Computed values

trigonal InAl2As3(11-20) in P3m1, 8.3 Å thick film by PBE -> conduction band minimum below the vacuum level 4.0 eV
P, substitutional Sb (Sb_P) in a sheet, 5.56% Sb doping by HSE06@PBE (remark: doubtful) -> conduction band minimum below the vacuum level 4.2 eV
SnGeSi in Cm, (010) surface, 6.3 Å film, hydrogen-capped by HSEsol -> conduction band minimum below the vacuum level 3.1 eV
Al2O3 in R-3, (11-20) surface, 9.6 Å film by r2SCAN -> conduction band minimum below the vacuum level 3.3 eV [measured: Al2O3 (phase not stated): electron affinity = 1 eV]
trigonal SnSi5(11-20) in P3m1, H-terminated 6.0 Å slab by HSEsol -> conduction band minimum below the vacuum level 3.2 eV
1T-SnSe2, sheet, 1 layer thick by r²SCAN+rVV10 -> conduction band minimum below the vacuum level 5.3 eV [measured: SnSe2 (P-3m1): electron affinity = 5.18 eV (n-type)]
alpha-quartz SiO2 in P3221, (0001) surface, 9.2 Å film by HSEsol -> conduction band minimum below the vacuum level 4.5 eV [measured: SiO2 (amorphous): electron affinity = 0.9 eV (300 K, approximate)]
tetragonal LiVF4(110) in I41/a, 5.1 Å thick film by PBEsol -> conduction band minimum below the vacuum level 5.1 eV
r-BN in R3m, sheet, N = 5 layers by rev-vdW-DF2 (remark: doubtful) -> conduction band minimum below the vacuum level 1.6 eV [measured: BN (cubic, F-43m): electron affinity = -0.3 eV]
InAl3N4 in P3m1, (11-20) surface, 4.8 Å film by LDA -> conduction band minimum below the vacuum level 4.4 eV
InGaSeTe in C2, (100) surface, 8.4 Å film by HSE06@PBE -> conduction band minimum below the vacuum level 3.9 eV
4H-SnS2, sheet, N = 3 layers by PBE+D3(BJ) -> conduction band minimum below the vacuum level 5.3 eV [measured: SnS2 (P-3m1): electron affinity = 4.16 eV (single crystal, 300 K, slight surface contamination, possible band bending, XPS and IPES)]
Sr2PbO4-type Cd2SnO4(010), 14.9 Å thick film by PBE+D3(BJ) -> conduction band minimum below the vacuum level 5.3 eV
wurtzite MgS(10-10), 13.9 Å thick film by PBEsol -> conduction band minimum below the vacuum level 3.2 eV
hexagonal Ge3Si(10-10) in P63mc, H-terminated 3.4 Å slab by HSE06@PBE -> conduction band minimum below the vacuum level 2.8 eV
rhombohedral BiSbSe2Te in R3m, sheet, N = 3 layers by r²SCAN+D3(BJ) (remark: doubtful) -> conduction band minimum below the vacuum level 4.7 eV
monoclinic InGaN2(010) in Cm, 6.7 Å thick film by PBE0@PBE -> conduction band minimum below the vacuum level 4.1 eV
Bi2Sb2SeTe5 in Pm, sheet, 1 layer by PBE+D3(BJ) (remark: doubtful) -> conduction band minimum below the vacuum level 4.2 eV
R-Nb2O5(100), 6.5 Å thick film by PBE -> conduction band minimum below the vacuum level 3.8 eV [measured: Nb2O5 (phase not stated): electron affinity = 4.33 eV]
orthorhombic LiP5(100) in Pna21, 5.2 Å thick film by PBE -> conduction band minimum below the vacuum level 3.9 eV
monoclinic HfS3 in P21/m, sheet, N = 2 layers by r²SCAN+D3(BJ) -> conduction band minimum below the vacuum level 4.7 eV
WMoS4 in C2/m, sheet, 2 layers by PBE -> conduction band minimum below the vacuum level 4.2 eV
tetragonal TiGeO4(001) in I41/a, 10.2 Å thick film by LDA -> conduction band minimum below the vacuum level 4.9 eV
wurtzite AlN(10-10), 13.5 Å thick film by PBEsol -> conduction band minimum below the vacuum level 3.0 eV [measured: AlN (P63mc): electron affinity = 1.9 eV]
WTe2, sheet by PBE -> conduction band minimum below the vacuum level 3.4 eV
orthorhombic In2AlAs3(010) in Imm2, 12.6 Å thick film by LDA -> conduction band minimum below the vacuum level 4.3 eV
TlSe-type TlInS2(100) in I4/mcm, 7.7 Å thick film by HSE06@PBE -> conduction band minimum below the vacuum level 4.6 eV
monoclinic Sn5S9Se in Cm, sheet, 1 layer thick by PBE+D3(BJ) (remark: doubtful) -> conduction band minimum below the vacuum level 5.2 eV
rhombohedral In2PSb(11-20) in R3m, 8.8 Å thick film by PBE+D3 -> conduction band minimum below the vacuum level 3.9 eV
hübnerite (MnWO4), (001) surface plane, 10.0 Å thick film by PBEsol -> conduction band minimum below the vacuum level 4.5 eV
trigonal Si2GeSn(11-20) in P3m1, H-terminated 6.1 Å slab by r2SCAN -> conduction band minimum below the vacuum level 3.1 eV
SnSi3 in Fmm2, (010) surface, 9.6 Å film, hydrogen-capped by HSE06@PBE -> conduction band minimum below the vacuum level 3.5 eV